Formula, Symmetry, Method, Result
VCu2Zn3, P4/mmm, r²SCAN, nearest-neighbour bond length d(Cu–Zn) 2.56 Å; nearest-neighbour V–V distance 2.68 Å
Al10Rh2La, Cmcm, r²SCAN, reflectivity (450 nm) 59 %; reflectivity (550 nm) 62 %; reflectivity (633 nm) 62 %; reflectivity (650 nm) 62 %